First-principles data

When an O atom (bonded to 1 In and 3 Zn; 2.66 Å from the defect) at interstitial H (charge +1; as a hydroxyl; nearest metals Ga at 2.4 Å, Zn at 2.5 Å, In at 2.6 Å, In at 3.1 Å and Zn at 3.1 Å) in a-InGaZnO4 (cooling rate 3 K/ps) is calculated with DFT (r2SCAN) (remark: such values missed their lab check; a learned potential made the glass), the nuclear quadrupole coupling constant C_Q of ¹⁷O is 3.16 MHz and the quadrupole asymmetry parameter η is 0.52. When an O atom (bonded to 3 In at 2.15 Å) in amorphous In-Ga oxide (In:Ga = 1:1) (defect-free, quenched sample 6) is calculated with HSE06 on r2SCAN geometries (remark: such values missed their lab check; a learned potential made the glass), the nuclear quadrupole coupling constant C_Q of ¹⁷O is 2.90 MHz.